Calculated properties

compound  symmetry  system  theory  remark  result
Bi2Te3-type In2Te3  R-3m  -  HSE12s  -  density of states within about 0.4 eV of the Fermi level 0.224 states/eV per atom
TaW3S7Se  Cm  neutral S interstitial, 24-atom cell  rVV10  doubtful: the average over energy may be far from the value at the Fermi level itself, and can even change the other way  density of states within about 0.4 eV of the Fermi level 0.247 states/eV per atom
cubic TiFe7  Im-3m  -  GGA-PBEsol  doubtful  density of states within about 0.4 eV of the Fermi level 0.817 states/eV per atom; spin polarisation near the Fermi level 21.69 %; largest spin moment on one atom 2.175 μB
Ta2W2SSe7  P3m1  neutral Ta vacancy (site 1 of 2), 48-atom cell  vdW-DF3-opt2  -  density of states within about 0.4 eV of the Fermi level 0.325 states/eV per atom
monoclinic YZr5N6  C2/m  -  HSE  -  density of states within about 0.4 eV of the Fermi level 0.249 states/eV per atom
tetragonal Pd6InSb  P4/mmm  -  HISS  -  density of states within about 0.4 eV of the Fermi level 0.209 states/eV per atom
tetragonal HfW3N2  P4mm  neutral missing N atom (next to 4 Hf and 2 W), periodic cell with 24 atoms  HSEsol  -  density of states within about 0.4 eV of the Fermi level 0.302 states/eV per atom
rock-salt ScS  -  -  r2SCAN+SOC  -  density of states within about 0.4 eV of the Fermi level 0.532 states/eV per atom
rhombohedral Mg2Au4AgAl  R-3m  -  vdW-DF2  -  density of states within about 0.4 eV of the Fermi level 0.264 states/eV per atom
orthorhombic La2Rh3PtP4  C222  Au incorporated on the Rh sublattice (4-fold site), 1/9 substitution  GGA-PBEsol  -  density of states within about 0.4 eV of the Fermi level 0.422 states/eV per atom
Mg7Sb  Fm-3m  Mn substituting for Mg (next to 12 Mg), 1 in 28  SOGGA  -  density of states within about 0.4 eV of the Fermi level 0.440 states/eV per atom; spin polarisation near the Fermi level -11.23 %; net spin moment of the cell 3.584 μB; largest spin moment on one atom 3.636 μB
TaPt4Zn3  P4/mmm  neutral Pt vacancy (next to 4 Pt, 4 Ta and 4 Zn), 32-atom cell  r²SCAN  -  density of states within about 0.4 eV of the Fermi level 0.350 states/eV per atom
Zr3RuAl3Ge2  P31m  In substituting for Ge, 1 in 6  BEEF-vdW  -  density of states within about 0.4 eV of the Fermi level 0.550 states/eV per atom
monoclinic Hf7TaC6N2  Cm  neutral missing Hf atom (site 7 of 7), periodic cell with 48 atoms  GGA-PBEsol  -  density of states within about 0.4 eV of the Fermi level 0.192 states/eV per atom
orthorhombic LaOs2B2  Fddd  P incorporated on the B sublattice, 1/12 substitution  SCAN+rVV10  -  density of states within about 0.4 eV of the Fermi level 0.344 states/eV per atom
triclinic Ta5Cu4Ge4  P-1  -  r2SCAN+SOC  -  density of states within about 0.4 eV of the Fermi level 0.273 states/eV per atom
tetragonal CaPdRuGe2  I-4m2  Cu incorporated on the Pd sublattice, 1/5 substitution  r2SCAN+rVV10+SOC  -  density of states within about 0.4 eV of the Fermi level 0.415 states/eV per atom
K3Ta2FeO9  P-3m1  neutral O vacancy (next to 1 Fe and 1 Ta), 30-atom cell  GGA-PBEsol  -  density of states within about 0.4 eV of the Fermi level 0.138 states/eV per atom; spin polarisation near the Fermi level -83.41 %; net spin moment of the cell 6 μB; largest spin moment on one atom 2.767 μB
tetragonal Ag4Cu3  I4mm  neutral missing Cu atom (site 2 of 3), periodic cell with 35 atoms  HSE  -  density of states within about 0.4 eV of the Fermi level 0.236 states/eV per atom
perovskite LaNiO3  R-3c  -  GGA-PBEsol  -  density of states within about 0.4 eV of the Fermi level 0.423 states/eV per atom
tetragonal ordered ScP0.5As0.5  P4/mmm  Se incorporated on the As sublattice, 1/8 substitution  GGA-PBEsol  -  density of states within about 0.4 eV of the Fermi level 0.164 states/eV per atom
4Ha-NbSe2  -  O incorporated on the Se sublattice (site 3 of 4), 1/24 substitution  r2SCAN-L  -  density of states within about 0.4 eV of the Fermi level 0.738 states/eV per atom
orthorhombic Sc5Pd4Si6  Immm  -  HSE  -  density of states within about 0.4 eV of the Fermi level 0.214 states/eV per atom
tetragonal La2AgCu4Ge3  P-4m2  neutral Ge on the Cu site (site 2 of 3), periodic cell with 30 atoms  GGA-PBEsol  -  density of states within about 0.4 eV of the Fermi level 0.429 states/eV per atom
orthorhombic Ta5Al3  Fmmm  neutral missing Al atom (9-fold site), periodic cell with 32 atoms  v2-sregTM  -  density of states within about 0.4 eV of the Fermi level 0.553 states/eV per atom
trigonal Ni7Au2  P-31m  Pt incorporated on the Ni sublattice (next to 6 Au and 6 Ni), 1/21 substitution  OFR2  -  density of states within about 0.4 eV of the Fermi level 1.299 states/eV per atom; spin polarisation near the Fermi level -66.17 %; largest spin moment on one atom 0.680 μB
monoclinic Ag4Al5  C2/m  -  revTPSS  -  density of states within about 0.4 eV of the Fermi level 0.335 states/eV per atom
orthorhombic WTi2Al3  Amm2  -  LAK  -  density of states within about 0.4 eV of the Fermi level 0.628 states/eV per atom
cubic LiBa2RuO6  Fm-3m  Ag incorporated on the Li sublattice, 1/4 substitution  r²SCAN  -  density of states within about 0.4 eV of the Fermi level 0.424 states/eV per atom; spin polarisation near the Fermi level 74.57 %; net spin moment of the cell 5.164 μB; largest spin moment on one atom 0.786 μB
tetragonal La2Ir4AlSn3  P-4m2  -  r2SCAN+rVV10  -  density of states within about 0.4 eV of the Fermi level 0.581 states/eV per atom
Sc3RhAu2  P4/mmm  neutral Sc vacancy (next to 4 Au, 4 Rh and 6 Sc), 24-atom cell  SCAN+rVV10  -  density of states within about 0.4 eV of the Fermi level 0.628 states/eV per atom
C15 TaCo2  Fd-3m  La incorporated on the Ta sublattice, 1/8 substitution  DFT-LDA  -  density of states within about 0.4 eV of the Fermi level 1.477 states/eV per atom; spin polarisation near the Fermi level -0.66 %; net spin moment of the cell 0.291 μB; largest spin moment on one atom 0.021 μB